| Compound | Space group | Method | Result |
|---|---|---|---|
| monoclinic ordered Ta<sub>0.5</sub>Nb<sub>0.5</sub>VO<sub>5</sub> | Pm | PBE | mean separation ⟨d⟩ between tantalum and its 5 closest neighbors 1.948 Å; mean separation ⟨d⟩ between niobium and its 5 closest neighbors 1.950 Å |
| monoclinic ordered Ta<sub>1.5</sub>Nb<sub>0.5</sub>O<sub>5</sub> | Pm | r2SCAN | mean separation ⟨d⟩ between tantalum and its 5 closest neighbors 1.927 Å |